DFT results

β-Al0.75In0.5Ga0.75O3/β-Ga2O3 heterostructure, pseudomorphic on β-Al0.75In0.5Ga0.75O3(−201) / a dielectric-dependent hybrid + spin-orbit coupling / CBO (β-Ga2O3 relative to β-Al0.75In0.5Ga0.75O3) -0.372 eV / calculated Eg(β-Al0.75In0.5Ga0.75O3) 4.96 eV / calculated Eg(β-Ga2O3) 4.78 eV
ZnO/CdxZn1−xO (x = 0.25) heterostructure, pseudomorphic on In0.25Ga0.75N(0001) / HSE06 + spin-orbit coupling / CBO (Cd0.25Zn0.75O relative to ZnO) -0.500 eV / calculated Eg(ZnO) 2.48 eV / calculated Eg(Cd0.25Zn0.75O) 1.88 eV
β-Al0.25In0.25Ga1.5O3/β-AlInxGa1−xO3 (x = 0.5) heterostructure, pseudomorphic on β-Ga2O3(010) / a dielectric-dependent hybrid + spin-orbit coupling / CBO (β-AlIn0.5Ga0.5O3 relative to β-Al0.25In0.25Ga1.5O3) 0.0440 eV / calculated Eg(β-Al0.25In0.25Ga1.5O3) 5.02 eV / calculated Eg(β-AlIn0.5Ga0.5O3) 5.14 eV
GaSb/In0.3125Al0.6875As0.125Sb0.875 on GaSb(001) / HSE06 + spin-orbit coupling / CBO (In0.3125Al0.6875As0.125Sb0.875 relative to GaSb) 0.482 eV / VBO (GaSb relative to In0.3125Al0.6875As0.125Sb0.875) 0.261 eV / calculated Eg(GaSb) 0.589 eV / calculated Eg(In0.3125Al0.6875As0.125Sb0.875) 1.33 eV
β-Al0.25In0.5Ga1.25O3/β-Ga2O3 heterostructure, pseudomorphic on β-Ga2O3(010) / a dielectric-dependent hybrid + spin-orbit coupling / CBO (β-Ga2O3 relative to β-Al0.25In0.5Ga1.25O3) 0.306 eV / calculated Eg(β-Al0.25In0.5Ga1.25O3) 4.58 eV / calculated Eg(β-Ga2O3) 5.04 eV
InxGa1−xAs (x = 0.6875)/In0.5Al0.3125Ga0.1875As0.3125P0.6875 heterostructure, pseudomorphic on InP(001) / HSE06 + spin-orbit coupling / CBO (In0.5Al0.3125Ga0.1875As0.3125P0.6875 relative to In0.6875Ga0.3125As) 0.714 eV / VBO (In0.6875Ga0.3125As relative to In0.5Al0.3125Ga0.1875As0.3125P0.6875) 0.385 eV / calculated Eg(In0.6875Ga0.3125As) 0.477 eV / calculated Eg(In0.5Al0.3125Ga0.1875As0.3125P0.6875) 1.58 eV
In0.6875Ga0.3125As/In0.375Al0.625As0.8125Sb0.1875 on In0.5Al0.5As(001) / HSE06 + spin-orbit coupling / CBO (In0.375Al0.625As0.8125Sb0.1875 relative to In0.6875Ga0.3125As) 0.805 eV / VBO (In0.6875Ga0.3125As relative to In0.375Al0.625As0.8125Sb0.1875) 0.121 eV / calculated Eg(In0.6875Ga0.3125As) 0.479 eV / calculated Eg(In0.375Al0.625As0.8125Sb0.1875) 1.41 eV
Al0.1875Ga0.8125As0.5625Sb0.4375/Al0.6875Ga0.3125As0.625Sb0.375 heterostructure, pseudomorphic on GaAs(001) / HSE06 + spin-orbit coupling / CBO (Al0.6875Ga0.3125As0.625Sb0.375 relative to Al0.1875Ga0.8125As0.5625Sb0.4375) -0.118 eV / VBO (Al0.1875Ga0.8125As0.5625Sb0.4375 relative to Al0.6875Ga0.3125As0.625Sb0.375) 0.276 eV / calculated Eg(Al0.1875Ga0.8125As0.5625Sb0.4375) 1.09 eV / calculated Eg(Al0.6875Ga0.3125As0.625Sb0.375) 1.25 eV
Al0.875Ga0.125As0.25P0.6875Sb0.0625/AlP1−xSbx (x = 0.0625) heterostructure, pseudomorphic on AlAs0.4375P0.5625(001) / HSE06 + spin-orbit coupling / CBO (AlP0.9375Sb0.0625 relative to Al0.875Ga0.125As0.25P0.6875Sb0.0625) -0.176 eV / VBO (Al0.875Ga0.125As0.25P0.6875Sb0.0625 relative to AlP0.9375Sb0.0625) 0.111 eV / calculated Eg(Al0.875Ga0.125As0.25P0.6875Sb0.0625) 1.89 eV / calculated Eg(AlP0.9375Sb0.0625) 1.83 eV
GaSb/Al0.8125Ga0.1875Sb on GaSb(001) / HSE06 + spin-orbit coupling / CBO (Al0.8125Ga0.1875Sb relative to GaSb) 0.417 eV / VBO (GaSb relative to Al0.8125Ga0.1875Sb) 0.365 eV / calculated Eg(GaSb) 0.589 eV / calculated Eg(Al0.8125Ga0.1875Sb) 1.37 eV
ZnSe/ZnTe on ZnSe0.5Te0.5(001) / HSE06 + spin-orbit coupling / CBO (ZnTe relative to ZnSe) 0.867 eV / VBO (ZnSe relative to ZnTe) -0.895 eV / calculated Eg(ZnSe) 2.05 eV / calculated Eg(ZnTe) 2.02 eV; vs observed: the interface of ZnTe with ZnSe: valence band offset 0.98 eV (in size)
AlxGa1−xSb (x = 0.875)/In0.125Al0.875As0.0625Sb0.9375 heterostructure, pseudomorphic on GaSb(001) / HSE06 + spin-orbit coupling / CBO (In0.125Al0.875As0.0625Sb0.9375 relative to Al0.875Ga0.125Sb) 0.00841 eV / VBO (Al0.875Ga0.125Sb relative to In0.125Al0.875As0.0625Sb0.9375) -0.00617 eV / calculated Eg(Al0.875Ga0.125Sb) 1.39 eV / calculated Eg(In0.125Al0.875As0.0625Sb0.9375) 1.40 eV
InxAl1−xAs (x = 0.625)/In0.0625Ga0.9375As0.75Sb0.25 heterostructure, pseudomorphic on In0.40625Ga0.59375As(001) / HSE06 + spin-orbit coupling / CBO (In0.0625Ga0.9375As0.75Sb0.25 relative to In0.625Al0.375As) -0.0805 eV / VBO (In0.625Al0.375As relative to In0.0625Ga0.9375As0.75Sb0.25) -0.383 eV / calculated Eg(In0.625Al0.375As) 1.17 eV / calculated Eg(In0.0625Ga0.9375As0.75Sb0.25) 0.703 eV
AlAs1−xSbx (x = 0.1875)/In0.6875Ga0.3125As0.8125Sb0.1875 heterostructure, pseudomorphic on InP(001) / HSE06 + spin-orbit coupling / CBO (In0.6875Ga0.3125As0.8125Sb0.1875 relative to AlAs0.8125Sb0.1875) -0.687 eV / VBO (AlAs0.8125Sb0.1875 relative to In0.6875Ga0.3125As0.8125Sb0.1875) -0.504 eV / calculated Eg(AlAs0.8125Sb0.1875) 1.49 eV / calculated Eg(In0.6875Ga0.3125As0.8125Sb0.1875) 0.301 eV
AlAs0.625Sb0.375/In0.5625Al0.4375As on AlAs0.9375Sb0.0625(001) / HSE06 + spin-orbit coupling / CBO (In0.5625Al0.4375As relative to AlAs0.625Sb0.375) -0.151 eV / VBO (AlAs0.625Sb0.375 relative to In0.5625Al0.4375As) 0.187 eV / calculated Eg(AlAs0.625Sb0.375) 1.32 eV / calculated Eg(In0.5625Al0.4375As) 1.35 eV
AlAs/In0.3125Al0.6875As on Al0.6875Ga0.3125As(001) / HSE06 + spin-orbit coupling / CBO (In0.3125Al0.6875As relative to AlAs) 0.0937 eV / VBO (AlAs relative to In0.3125Al0.6875As) -0.311 eV / calculated Eg(AlAs) 1.99 eV / calculated Eg(In0.3125Al0.6875As) 1.77 eV
Al0.5Ga0.5As/GaAs on GaAs(001) / HSE06 + spin-orbit coupling / CBO (GaAs relative to Al0.5Ga0.5As) -0.361 eV / VBO (Al0.5Ga0.5As relative to GaAs) -0.291 eV / calculated Eg(Al0.5Ga0.5As) 1.96 eV / calculated Eg(GaAs) 1.30 eV; vs observed: the interface of GaAs with Ga0.5Al0.5As: valence band offset 210 meV (in size, deduced from two-dimensional hole gas at modulation-doped heterojunction)
β-In0.25Ga1.75O3/β-Al0.75In0.25GaO3 on β-In0.25Ga1.75O3(001) / a dielectric-dependent hybrid + spin-orbit coupling / CBO (β-Al0.75In0.25GaO3 relative to β-In0.25Ga1.75O3) 0.539 eV / calculated Eg(β-In0.25Ga1.75O3) 4.74 eV / calculated Eg(β-Al0.75In0.25GaO3) 5.30 eV
Al0.625Ga0.375As/In0.3125Al0.5Ga0.1875P on GaAs(001) / HSE06 + spin-orbit coupling / CBO (In0.3125Al0.5Ga0.1875P relative to Al0.625Ga0.375As) -0.258 eV / VBO (Al0.625Ga0.375As relative to In0.3125Al0.5Ga0.1875P) 0.372 eV / calculated Eg(Al0.625Ga0.375As) 1.95 eV / calculated Eg(In0.3125Al0.5Ga0.1875P) 2.07 eV
CdxMg1−xS (x = 0.3125)/In0.0625Al0.75Ga0.1875As0.8125P0.1875 heterostructure, pseudomorphic on Ge(110) / HSE06 + spin-orbit coupling (remark: this method failed a lab check: barrier for electrons) / CBO (In0.0625Al0.75Ga0.1875As0.8125P0.1875 relative to Cd0.3125Mg0.6875S) 0.242 eV
Ge/Si1−xGex (x = 0.71875) heterostructure, pseudomorphic on Si0.1875Ge0.8125(110) / HSE06 + spin-orbit coupling / CBO (Si0.28125Ge0.71875 relative to Ge) 0.0233 eV / VBO (Ge relative to Si0.28125Ge0.71875) 0.263 eV / calculated Eg(Ge) 0.662 eV / calculated Eg(Si0.28125Ge0.71875) 0.949 eV
InxGa1−xAs (x = 0.5625)/In0.75Al0.25As0.5P0.5 heterostructure, pseudomorphic on InP(001) / HSE06 + spin-orbit coupling / CBO (In0.75Al0.25As0.5P0.5 relative to In0.5625Ga0.4375As) 0.427 eV / VBO (In0.5625Ga0.4375As relative to In0.75Al0.25As0.5P0.5) 0.350 eV / calculated Eg(In0.5625Ga0.4375As) 0.601 eV / calculated Eg(In0.75Al0.25As0.5P0.5) 1.38 eV
Si/Si0.71875Ge0.15625Sn0.125 on Si0.71875Ge0.15625Sn0.125(110) / HSE06 + spin-orbit coupling / CBO (Si0.71875Ge0.15625Sn0.125 relative to Si) 0.154 eV / VBO (Si relative to Si0.71875Ge0.15625Sn0.125) -0.238 eV / calculated Eg(Si) 0.901 eV
AlP1−xSbx (x = 0.75)/GaAs1−xSbx (x = 0.5) heterostructure, pseudomorphic on InP(001) / HSE06 + spin-orbit coupling / CBO (GaAs0.5Sb0.5 relative to AlP0.25Sb0.75) -0.293 eV / VBO (AlP0.25Sb0.75 relative to GaAs0.5Sb0.5) -0.243 eV / calculated Eg(AlP0.25Sb0.75) 1.28 eV / calculated Eg(GaAs0.5Sb0.5) 0.741 eV
In0.4375Al0.5625As0.875Sb0.125/Al0.125Ga0.875As0.3125Sb0.6875 heterostructure, pseudomorphic on GaSb(001) / HSE06 + spin-orbit coupling / CBO (Al0.125Ga0.875As0.3125Sb0.6875 relative to In0.4375Al0.5625As0.875Sb0.125) 0.0379 eV / VBO (In0.4375Al0.5625As0.875Sb0.125 relative to Al0.125Ga0.875As0.3125Sb0.6875) -0.503 eV / calculated Eg(In0.4375Al0.5625As0.875Sb0.125) 0.938 eV / calculated Eg(Al0.125Ga0.875As0.3125Sb0.6875) 0.473 eV
In0.375Al0.625As0.625P0.375/GaAs heterostructure, pseudomorphic on AlAs0.8125P0.1875(001) / HSE06 + spin-orbit coupling / CBO (GaAs relative to In0.375Al0.625As0.625P0.375) -0.107 eV / VBO (In0.375Al0.625As0.625P0.375 relative to GaAs) -0.414 eV / calculated Eg(In0.375Al0.625As0.625P0.375) 1.85 eV / calculated Eg(GaAs) 1.32 eV
InxAl1−xP (x = 0.0625)/GaP heterostructure, pseudomorphic on GaP(001) / HSE06 + spin-orbit coupling / CBO (GaP relative to In0.0625Al0.9375P) 0.560 eV / VBO (In0.0625Al0.9375P relative to GaP) -0.491 eV / calculated Eg(In0.0625Al0.9375P) 2.15 eV / calculated Eg(GaP) 2.22 eV
Si0.71875Ge0.28125/Si0.875Sn0.125 on Ge(001) / HSE06 + spin-orbit coupling / CBO (Si0.875Sn0.125 relative to Si0.71875Ge0.28125) 0.0572 eV / VBO (Si0.71875Ge0.28125 relative to Si0.875Sn0.125) 0.0208 eV / calculated Eg(Si0.71875Ge0.28125) 0.556 eV
Si0.53125Ge0.46875/Si0.1875Ge0.78125Sn0.03125 on Si(001) / HSE06 + spin-orbit coupling / CBO (Si0.1875Ge0.78125Sn0.03125 relative to Si0.53125Ge0.46875) 0.108 eV / VBO (Si0.53125Ge0.46875 relative to Si0.1875Ge0.78125Sn0.03125) -0.438 eV / calculated Eg(Si0.53125Ge0.46875) 0.799 eV / calculated Eg(Si0.1875Ge0.78125Sn0.03125) 0.470 eV
ZnxCd1−xSe (x = 0.8125)/HgxZn1−xSe (x = 0.25) heterostructure, pseudomorphic on GaAs(001) / HSE06 + spin-orbit coupling / CBO (Hg0.25Zn0.75Se relative to Zn0.8125Cd0.1875Se) -0.414 eV / VBO (Zn0.8125Cd0.1875Se relative to Hg0.25Zn0.75Se) -0.193 eV / calculated Eg(Zn0.8125Cd0.1875Se) 2.07 eV / calculated Eg(Hg0.25Zn0.75Se) 1.46 eV
Si1−xGex (x = 0.46875)/Ge heterostructure, pseudomorphic on Si0.75Ge0.25(001) / HSE06 + spin-orbit coupling / CBO (Ge relative to Si0.53125Ge0.46875) 0.227 eV / VBO (Si0.53125Ge0.46875 relative to Ge) -0.564 eV / calculated Eg(Si0.53125Ge0.46875) 0.920 eV / calculated Eg(Ge) 0.583 eV
InxGa1−xP (x = 0.3125)/GaAs heterostructure, pseudomorphic on In0.3125Ga0.6875P(001) / HSE06 + spin-orbit coupling / CBO (GaAs relative to In0.3125Ga0.6875P) -0.230 eV / VBO (In0.3125Ga0.6875P relative to GaAs) -0.531 eV / calculated Eg(In0.3125Ga0.6875P) 2.14 eV / calculated Eg(GaAs) 1.38 eV